First-principles data

Q: What does r2SCAN+rVV10 give for BaNiIn [P2₁/m]?
A: The reflectance (450 nm) is 44 %, the reflectance (550 nm) is 52 %, the reflectance (633 nm) is 50 % and the reflectance (650 nm) is 50 %.

Task: estimate the r2SCAN result for Y₂NiIrGa₄ [Amm2].
Answer: reflectance (450 nm) 46 %, reflectance (550 nm) 54 %, reflectance (633 nm) 54 % and reflectance (650 nm) 53 %

Q: What does r2SCAN give for HfPdSb [Pnma]?
A: The reflectance (450 nm) is 44 %, the reflectance (550 nm) is 47 %, the reflectance (633 nm) is 48 % and the reflectance (650 nm) is 49 %.

Q: What does r2SCAN give for TmOs₂Si₂ [I4/mmm]?
A: The reflectance (450 nm) is 36 %, the reflectance (550 nm) is 36 %, the reflectance (633 nm) is 41 % and the reflectance (650 nm) is 45 %.

Q: What does r2SCAN give for Ti₄InGaC₂ [P6̄m2]?
A: The reflectance (450 nm) is 45 %, the reflectance (550 nm) is 52 %, the reflectance (633 nm) is 51 % and the reflectance (650 nm) is 50 %.

Q: What does r2SCAN give for ScMg₃Ag [C2/m]?
A: The reflectance (450 nm) is 59 %, the reflectance (550 nm) is 61 %, the reflectance (633 nm) is 62 % and the reflectance (650 nm) is 62 %.

Task: estimate the r2SCAN result for ZrPdGa2 [Cmcm].
Answer: reflectance (450 nm) 51 %, reflectance (550 nm) 51 %, reflectance (633 nm) 52 % and reflectance (650 nm) 53 %

Task: estimate the r2SCAN result for SrCu2GaSe4 [I-42m].
Answer: reflectance (450 nm) 28 %, reflectance (550 nm) 21 %, reflectance (633 nm) 23 % and reflectance (650 nm) 23 %

Q: What does r2SCAN give for Au₄Be₃ [I4/mmm]?
A: The reflectance (450 nm) is 59 %, the reflectance (550 nm) is 74 %, the reflectance (633 nm) is 75 % and the reflectance (650 nm) is 75 %.

Task: estimate the r2SCAN result for La₃Ni₂Rh₂Si₄ [Immm].
Answer: reflectance (450 nm) 46 %, reflectance (550 nm) 42 %, reflectance (633 nm) 50 % and reflectance (650 nm) 50 %

Task: estimate the r2SCAN result for CrFe₄Pd [F4̄3m].
Answer: reflectance (450 nm) 60 %, reflectance (550 nm) 54 %, reflectance (633 nm) 57 % and reflectance (650 nm) 58 %

Task: estimate the r2SCAN result for LaPt₂Zn₃ [C2/m].
Answer: reflectance (450 nm) 49 %, reflectance (550 nm) 58 %, reflectance (633 nm) 65 % and reflectance (650 nm) 66 %

Task: estimate the r2SCAN+rVV10 result for CuAu₂InTe₄ [I4̄2m].
Answer: reflectance (450 nm) 24 %, reflectance (550 nm) 23 %, reflectance (633 nm) 17 % and reflectance (650 nm) 15 %

Task: estimate the r2SCAN result for ErNiGe [Pnma].
Answer: reflectance (450 nm) 40 %, reflectance (550 nm) 44 %, reflectance (633 nm) 48 % and reflectance (650 nm) 49 %

Q: What does r2SCAN+rVV10 give for YFe [R3̄m]?
A: The reflectance (450 nm) is 53 %, the reflectance (550 nm) is 50 %, the reflectance (633 nm) is 48 % and the reflectance (650 nm) is 47 %.

Task: estimate the r2SCAN result for NaAg2 [Fd-3m].
Answer: reflectance (450 nm) 74 %, reflectance (550 nm) 82 %, reflectance (633 nm) 82 % and reflectance (650 nm) 82 %